Calculations on an O atom (bonded to 3 Ga at 1.84 to 2.00 Å) (the highest in coupling of 3 such) in non-crystalline Ga2O3 (defect-free, quenched sample 6) with r2SCAN (remark: such values missed their lab check; a learned potential made the glass) yield an oxygen-17 quadrupolar coupling C_Q of 6.18 MHz and a quadrupolar asymmetry of 0.40.

Calculations on N substituting for O near the a-HfO2/a-SiO2 interface (1.3 Å into the amorphous HfO2 from interface 1, at a site bonded to 3 Hf, Fermi level at the VBM of amorphous HfO2, against N2 molecules and O2 molecules) with r2SCAN (remark: one site in one model; not checked against measurements) yield a defect formation energy in charge state 0 of 5.32 eV and a defect formation energy in charge state -1 of 6.54 eV.

With HISS, we obtain for O vacancy with added S near the amorphous HfO2/amorphous InGaZn4O7 interface (0.2 Å into the amorphous HfO2 from interface 1) (remark: one site in one model; one charge is only metastable; the defect moves or rebonds away from this site; includes a wider rearrangement of the stack; its depth differs with its charge; the same calculation in HSE06 missed its lab check) an Et − Ev (+4/+3), a-InGaZn4O7 of 3.87 eV.

Calculations on Pca2₁ HfO2 with 6.25% Al on cation sites and 3.12% H on anion sites (stress-free, one quasi-random Hf30Al2O62H2 cell, single domain, axis 1 the long one and 3 along the polarization as counted from fluorite) with PBEsol (remark: not checked against measurements) yield a piezoelectric modulus e33 of -1.65 C m⁻², a piezoelectric modulus e31 of -1.76 C m⁻², a piezoelectric modulus e32 of -1.53 C m⁻², a piezoelectric modulus e15 of -0.31 C m⁻² and a piezoelectric modulus e24 of 0.66 C m⁻².

Calculations on Hf on Al's site next to a vacancy of N in wurtzite AlN (space group P63mc) (in its lowest form at each charge) with DD-r2SCAN (remark: not checked against measurements) yield a lowest principal value of the elastic dipole tensor for q = +1, EF = E_VBM (positive = expansive) of 3.2 eV, a middle eigenvalue of the elastic dipole tensor, charge state +1, EF at the valence band maximum (positive for lattice expansion) of 8.7 eV and a P1 in the +1 charge state for EF = Ev (elastic dipole principal values ordered P1 ≥ P2 ≥ P3, positive for dilatation of the crystal) of 10.4 eV.

Calculations on the surface reaction Ir(CH2CHCH2)3(ads) + O(ads) → Ir(CH2CHCH2)2(ads) + CH2CH(CH2)O(ads) on Ir(100) with r2SCAN+rVV10//rev-vdW-DF2 (remark: this method puts whole depositions too far uphill) yield a surface reaction energy ΔE, each adsorbate in its own cell of -4.25 eV.

With DD-PBE0 on HSE06 geometries, we obtain for Au on Ga's site in zinc-blende GaAs (space group F-43m) (charge 0, spin 1, about C3v symmetry, nucleus: Au with 4 As at 2.47 to 2.53 Å, part of the defect and with the most spin) (remark: transition-metal guests' couplings missed their lab check; the ground state is unsure; sensitive to the k-mesh; the orbital term is left out, and may be large) an A_iso(¹⁹⁷Au) of -29.1 MHz and a ¹⁹⁷Au anisotropic hyperfine coupling b (A∥ = a + 2b) of -5.27 MHz.

With r2SCAN+rVV10 on rev-vdW-DF2 geometries, we obtain for an ordered monolayer of the thiol C11H24S (R-SH → RS* + ½ H2, R = undecyl) on pristine Rh(111) (4.6 molecules per nm², 2 per cell) (remark: this kind of calculation missed its lab check; such changes were mostly too negative) a work-function modification Δϕ due to the coating of -1.67 eV.

With B3LYP-D4/C-PCM, we obtain for the second intermediate in the aqueous oxidation of the Si-H bond of SiH(OH)2-H by peracetic acid (3 further explicit waters, etchant at 1 mol/L, multistep oxidation; at this point: adduct) a length of the Si–H bond to the leaving group of 1.485 Å.

Calculations on an H atom (neighbours Ga at 1.51 Å (which has 3 O), Zn at 2.15 Å (4 O); nearest O at 2.14 and 2.47 Å) at an O vacancy with one H 3.4 Å away (charge 0; as H on metal; the missing O was bonded to 2 Ga and 1 Zn; the metals nearest to the vacant site are Ga at 1.3 Å, Ga at 2.0 Å, Zn at 2.6 Å, Zn at 3.1 Å and Zn at 3.4 Å) in In-Ga-Zn oxide (amorphous, 1:1:2 metal atomic ratio) with r2SCAN (remark: a learned potential made the glass; this form is never the stable one in HSE06) yield a s-orbital spin population in the atom's PAW sphere of 0.001 electrons.

Calculations on the band of the antisymmetric C-H stretch of CH3 bonded to Ga and Mo (one mode per cell) at the reacting site after the step GaMe3 → GaMe2* + Me* on bare Mo(110) (1.1 nm² cell) with PBEsol (remark: the product may have lower forms) yield an avg. bond length (stretching bonds) of 1.103 Å.

With r2SCAN with a full core hole, we obtain for an O atom (neighbours Ga at 1.93 Å (which has 3 O), In at 2.06 Å (5 O), In at 2.08 Å (4 O); 2.99 Å from the defect) at an O vacancy (charge 0; the missing O was bonded to 1 In, 1 Ga and 1 Zn; nearest metals Ga at 1.7 Å, Zn at 1.8 Å, Zn at 2.6 Å, In at 2.9 Å and Ga at 3.7 Å) in In-Ga-Zn oxide (amorphous, 2:1:2 metal atomic ratio) (1 eV broadening, energy scale calibrated to ZnO's measured peak) (remark: such values missed their lab check; a learned potential made the glass) a leading-edge position of the O K-edge XAS at σ_abs = 0.25 Mb of 531.15 eV, an O K-edge XAS intensity-weighted average energy (IWAE, 528–548 eV) of 538.27 eV, a X-ray absorption peak energy Ep (O K edge, 1st of 2 peaks) of 534.7 eV and an energy position of oxygen K-edge XANES peak 2 of 2 of 539.0 eV.